With r2SCAN+rVV10, we obtain for the reaction O-H* + Ru(dmpd)2 → O-Ru(dmpd)* + Hdmpd (Ru(dmpd)2 = bis(2,4-dimethylpentadienyl)ruthenium) on Cu2O(100) with 5.6×10¹⁴ cm⁻² bridging OH (copper native oxide model) (cell footprint 1.43 nm²) a product-state length of the newly formed Ru–O bond of 2.01 Å.
With r2SCAN+rVV10, we obtain for the reaction RuO4 → RuO4* (with its Ru=O added across a bond of the surface's Si, which opens) on F-terminated amorphous SiO2 (4.1 F nm⁻²) (cell footprint 1.45 nm²) (remark: one patch of a glass that a learned potential made; the product is barely a minimum; the slab has a lower form) a product-state length of the newly formed Ru–O bond of 1.99 Å and a product-state length of the newly formed O–Si bond of 1.65 Å.
With r2SCAN+rVV10, we obtain for the reaction Ru(EtCp)2 → Ru(EtCp)* + EtCp* (Ru(EtCp)2 = bis(ethylcyclopentadienyl)ruthenium) on amorphous HfO2 with 6.7 OH/nm² (cell footprint 1.19 nm²) (remark: one patch of a glass that a learned potential made) a product-state length of the newly formed Ru–O bond of 2.20 Å and a product-state length of the newly formed C–Hf bond of 2.42 Å.
Calculations on the reaction O-H* + RuCpEt(CO)2 → O-RuEt(CO)2* + CpH (RuCpEt(CO)2 = dicarbonyl(cyclopentadienyl)(ethyl)ruthenium) on amorphous Al2O3 with 7.2 OH/nm² (cell footprint 1.11 nm²) with r2SCAN+rVV10 (remark: one patch of a glass that a learned potential made; the slab has a lower form) yield a product-state length of the newly formed Ru–O bond of 2.12 Å.
Calculations on the reaction O-H* + RuCp2 → O-Ru(C5H5)* + CpH (RuCp2 = bis(cyclopentadienyl)ruthenium) on TiN(111) capped by 1 ML O in the next-layer N positions, with one in three O bearing H (cell footprint 0.93 nm²) with r2SCAN+rVV10 yield a product-state length of the newly formed Ru–O bond of 2.20 Å.
Calculations on the reaction O-H* + Ru(EtCp)2 → O-Ru(EtCp)* + EtCpH (Ru(EtCp)2 = bis(ethylcyclopentadienyl)ruthenium) on amorphous WO3 with an OH density of 4.1 nm⁻², as a model of native W oxide (cell footprint 1.46 nm²) with r2SCAN+rVV10 (remark: one patch of a glass that a learned potential made) yield a product-state length of the newly formed Ru–O bond of 2.03 Å.
Calculations on the reaction O-H* + Ru(EtCp)(dmpd) → O-Ru(dmpd)* + EtCpH (Ru(EtCp)(dmpd) = (2,4-dimethylpentadienyl)(ethylcyclopentadienyl)ruthenium) on amorphous TiO2 with 4.1 OH/nm² (cell footprint 1.46 nm²) with r2SCAN+rVV10 (remark: one patch of a glass that a learned potential made) yield a product-state length of the newly formed Ru–O bond of 1.94 Å.
With r2SCAN+rVV10, we obtain for the reaction O-H* + RuCp2 → O-Ru(C5H5)* + CpH (RuCp2 = bis(cyclopentadienyl)ruthenium) on OH-covered wurtzite CoO(0001) (5.7 bridging OH/nm²) as a model for the native oxide on Co (cell footprint 1.40 nm²) a product-state length of the newly formed Ru–O bond of 2.00 Å.